According to ωB97M-V/C-PCM//B3LYP-D4, the breaking of the Si-C bond in a cluster model of SiC or SiCO, SiF3-CH2Si(OH)3, by H2O in the aqueous phase (3 further explicit waters, in pure water, associative path) (remark: this method missed its lab check; no saddle was found, so a constrained structure stands in for it) has a ΔG of TS1 for Si-O bond formation at 25 °C with respect to the separate reactants of 24.8 kJ mol⁻¹.
According to LDA on r2SCAN+rVV10 geometries, a free-standing (-111) film of 6 cation layers cut from monoclinic (P21/c) Hf0.5Zr0.5O2 (Hf and Zr in alternate planes, with 2 H2O taken up on each face per 44 Å² cell) (remark: not checked against measurements; sensitive to the arrangement of H) has an absolute vacuum-level difference between the two surfaces of 0.03 eV.
At the PBEsol at r2SCAN's lattice level, the aluminum-silicon pair (Al_La–Si_La) in hexagonal La2O3 [P-3m1] (charge -1, C1 symmetry, local vibrational mode: the 3rd highest of 7, mainly a stretch of O-Si) (remark: its lab check passed, but had no case like this; the structure may be metastable in r2SCAN) shows a harmonic vibrational wavenumber of 647 1/cm.
According to r2SCAN + transition-state theory with a kT/h prefactor, a near-interface Si dangling bond with three O neighbours in SiO2/Si(001) (model 3) (3.6 Å into the amorphous SiO2 from interface 2, total charge 0, reaction: Si-H + HCl → Si-Cl + H2) (remark: one path at one site in one model; not checked against measurements) has a base-10 logarithm of the zero-point-corrected forward rate in s⁻¹ at 125 °C of -6.1, a base-10 logarithm of the zero-point-corrected forward rate in s⁻¹ at 400 °C of 1.9, a zero-point-corrected log10 of the reverse reaction rate in s⁻¹ at 125 °C of -13.1 and a zero-point-corrected log10 of the reverse reaction rate in s⁻¹ at 400 °C of -2.3.
At the r2SCAN on PBEsol geometries level, randomly distributed F_Ni substitutional defects in Ni2Si [Pnma] (6.2 per 100 lattice sites, or 9% of the Ni sites) (remark: many defects may have changed form on relaxing) shows an approximate percentage of the projected density of states at EF on Si atoms of 8 %, an approximate percentage of the projected density of states at EF on Ni atoms of 91 % and an approximate percentage of the projected density of states at EF on F atoms of 1 %.
At the r2SCAN on HSE06 geometries level, In on Hf's site next to Ta on Hf's site in monoclinic HfO2 [P21/c] (charge -1, spin 1/2, about C1 symmetry, nucleus: O with 1 Ta at 2.02 Å and 2 Hf at 2.07 to 2.12 Å, 2.02 Å from the atom with the most spin) (remark: in a test radical the isotropic part was over 25% off the all-electron value) shows an a_iso(¹⁷O) of 0.67 MHz and a ¹⁷O anisotropic hfi parameter (A∥ − a)/2 of -2.66 MHz.
At the transition-state theory on PBEsol level, a single Rh adatom at a B step (with a triangular microfacet) of Pt(111) (remark: the same calculation in r2SCAN+rVV10 missed its lab check on barriers; functionals disagree on its spin) shows a rate constant k(25 °C) per path for terrace hops of 1.2e+08 s⁻¹, a rate constant k(100 °C) per path for terrace hops of 8.7e+08 s⁻¹, a rate constant k(250 °C) per path for terrace hops of 8.6e+09 s⁻¹ and a rate constant k(400 °C) per path for terrace hops of 3e+10 s⁻¹.
At the r2SCAN on r2SCAN+rVV10 geometries level, a Si atom (in Cl3Si; bonded to 3 Cl, and to 2 Rh of the surface) of the adsorbed product of the step SiCl4 → SiCl3* + Cl* on clean Rh(111) (coverage 1.01 per nm²) (remark: the product may have lower forms) shows a Bader charge on Si in the ground state of 2.25 e, a QTAIM charge of Si in the presence of the core hole, including the hole's charge of 1.35 e and a gain in QTAIM electron population of the adsorbate due to the core hole (exaggerates the charge transfer) of 1.24.